Computed values

W3Mo2Ni (Amm2)
functional: DFT (PBEsol)
lowest optical phonon at the zone centre (negative if imaginary): 74.23 cm⁻¹

Mg5PdCu4 (P4/mmm)
functional: DFT (PBEsol)
lowest optical phonon at the zone centre (negative if imaginary): 69.70 cm⁻¹

Co2Cu2Al (I4/mmm)
functional: DFT (r2SCAN)
remark: doubtful: it relaxed to a cell whose proportions differ from the given one's by over 8%
lowest optical phonon at the zone centre (negative if imaginary): 152.8 cm⁻¹

V5Cr (Cmmm)
functional: PET-OMat-S (machine-learned potential)
lowest optical phonon at the zone centre (negative if imaginary): 155.4 cm⁻¹

SrCaCu2P2 (P-3m1)
functional: DFT (PBEsol)
lowest optical phonon at the zone centre (negative if imaginary): 100.4 cm⁻¹

YRuSn2 (Cmcm)
functional: PET-OMat-S (machine-learned potential)
lowest optical phonon at the zone centre (negative if imaginary): 72.58 cm⁻¹

Ca3AuSn3Ge2 (P-62m)
functional: PET-OMAD-S (machine-learned potential)
lowest optical phonon at the zone centre (negative if imaginary): 56.98 cm⁻¹

MgScHfFe (P4mm)
functional: DFT (PBEsol)
lowest optical phonon at the zone centre (negative if imaginary): 95.08 cm⁻¹

Sc3Ru2Al (P4/mmm)
functional: DFT (PBEsol)
lowest optical phonon at the zone centre (negative if imaginary): 110.4 cm⁻¹

SrSbAsO6 (P312)
functional: DFT (PBEsol)
lowest optical phonon at the zone centre (negative if imaginary): 125.1 cm⁻¹

Ti3Mo2Al (P4/mmm)
functional: EAM (force field)
remark: doubtful: it relaxed to a cell whose proportions differ from the given one's by over 8%
lowest optical phonon at the zone centre (negative if imaginary): 107.8 cm⁻¹

Cd3Hg2S4Te (Imm2)
functional: PET-OMat-S (machine-learned potential)
lowest optical phonon at the zone centre (negative if imaginary): 16.89 cm⁻¹

Hf2PtNiSi2 (R3m)
functional: PET-OMat-S+D3(BJ) (machine-learned potential)
lowest optical phonon at the zone centre (negative if imaginary): 93.96 cm⁻¹

ZrWMoN2 (Cc)
functional: PET-MAD-S 1.6 (machine-learned potential)
lowest optical phonon at the zone centre (negative if imaginary): 122.5 cm⁻¹

KLi2As (R-3m)
functional: DFT (PBEsol)
lowest optical phonon at the zone centre (negative if imaginary): 64.44 cm⁻¹

TiVO4 (Pmma)
functional: DFT (PBEsol)
lowest optical phonon at the zone centre (negative if imaginary): -118.3 cm⁻¹

Fe4Pt4Ni (I4/mmm)
functional: DFT (r2SCAN)
lowest optical phonon at the zone centre (negative if imaginary): 62.36 cm⁻¹

PtPdTe2Se2 (Pc)
functional: SevenNet-0 (machine-learned potential)
lowest optical phonon at the zone centre (negative if imaginary): 30.70 cm⁻¹

ZrCoPt2 (I4/mmm)
functional: EAM (force field)
lowest optical phonon at the zone centre (negative if imaginary): 96.33 cm⁻¹

AgZnGaSe3 (Cm)
functional: SevenNet-0 (machine-learned potential)
lowest optical phonon at the zone centre (negative if imaginary): 35.78 cm⁻¹

PtAu4Cu5 (P4/mmm)
functional: DFT (PBEsol)
lowest optical phonon at the zone centre (negative if imaginary): 38.85 cm⁻¹

Al5PAsSb3 (R3m)
functional: DFT (PBEsol)
lowest optical phonon at the zone centre (negative if imaginary): 39.18 cm⁻¹

TaCo2NiSi5 (P3m1)
functional: PET-OMat-S (machine-learned potential)
lowest optical phonon at the zone centre (negative if imaginary): 95.06 cm⁻¹

Rh4InSn6 (I-42m)
functional: MACE-MPA-0 (machine-learned potential)
lowest optical phonon at the zone centre (negative if imaginary): 52.44 cm⁻¹

Y4CTe2 (C2/m)
functional: PET-OMAD-S (machine-learned potential)
lowest optical phonon at the zone centre (negative if imaginary): 75.49 cm⁻¹

Ti2PdN (R-3m)
functional: MACE-MPA-0 (machine-learned potential)
lowest optical phonon at the zone centre (negative if imaginary): 67.83 cm⁻¹

SrMgZn2 (R-3m)
functional: DFT (PBEsol)
lowest optical phonon at the zone centre (negative if imaginary): 79.34 cm⁻¹

PtCu2Al (I-4m2)
functional: SevenNet-l3i5 (machine-learned potential)
lowest optical phonon at the zone centre (negative if imaginary): 93.47 cm⁻¹

V5Pd7 (C2/m)
functional: PET-OMat-S (machine-learned potential)
lowest optical phonon at the zone centre (negative if imaginary): 75.74 cm⁻¹

Sr2PbSnO6 (P21/c)
functional: DFT (PBEsol)
lowest optical phonon at the zone centre (negative if imaginary): 77.12 cm⁻¹

SrHfIr2Al (I-4m2)
functional: DFT (PBEsol)
lowest optical phonon at the zone centre (negative if imaginary): 103.7 cm⁻¹

AsNbO4 (P-1)
functional: rVV10
lowest optical phonon at the zone centre (negative if imaginary): 121.5 cm⁻¹